According to r2SCAN meta-GGA, tetragonal Pt4AuZn5 (#123) has a theoretical band gap including spin-orbit coupling of 0.00 eV.

According to HSE06 hybrid DFT, hexagonal Sr2AgAuBi2 (#187) has a theoretical band gap including spin-orbit coupling of 0.00 eV.

At the r2SCAN meta-GGA level, C40 TaGe2 shows a theoretical band gap including spin-orbit coupling of 0.00 eV. As measured, it has a band gap of 0 eV (C40, a metal, no gap).

At the r2SCAN+rVV10 level, rhombohedral Y2BiS (#166) shows a theoretical band gap including spin-orbit coupling of 0.00 eV.

According to r2SCAN meta-GGA, tetragonal Ca5Au2Bi (#140) has a theoretical band gap including spin-orbit coupling of 0.00 eV.

At the r2SCAN+rVV10 level, rhombohedral K4LiPa3S8 (#166) shows a theoretical band gap including spin-orbit coupling of 0.00 eV.

According to r2SCAN meta-GGA, Hf2SnN (R3m) has a theoretical band gap including spin-orbit coupling of 0.00 eV.

At the r2SCAN meta-GGA level, monoclinic Ca2Ir2Ga (#15) shows a theoretical band gap including spin-orbit coupling of 0.00 eV.